{"formula": "bare Cu(111) versus amorphous HfO2 with 6.7 OH per nm²", "case": "initial uptake of bis(cyclopentadienyl)dimethylhafnium after the inhibitor (dimethylamino)trimethylsilane (100 Pa; a full layer wherever it stays), precursor at 10 Pa", "xc": "transition-state theory on rev-vdW-DF2//r2SCAN+rVV10 (no better than guessing on published processes)", "remark": "this method missed its lab check on sticking probabilities; first steps on ideal surfaces, not a film's selectivity; one patch of a glass that a learned potential made; the limits are for a further step that takes 1 s or no time; this approach missed its lab check on selectivity; uptake on Cu(111) may be too high; uptake on HfO2 is rough", "lower limit of log10 r_uptake(Cu(111)) − log10 r_uptake(HfO2) at 150 °C": 12.5, "lower limit of log10 r_uptake(Cu(111)) − log10 r_uptake(HfO2) at 250 °C": 10.1, "upper bound on log10 of the uptake-rate ratio, Cu(111) to HfO2, at 150 °C": 18.2, "upper bound on log10 of the uptake-rate ratio, Cu(111) to HfO2, at 250 °C": 14.8}